| formula | space group | functional | remark | energy of mixing from InTe and AlTe in the I4/mcm structure [meV/atom] |
|---|---|---|---|---|
| ordered Al₀.₅In₀.₅Te | I222 | MS0 | doubtful: the cell and its end members may not have kept one structure | 11.63 |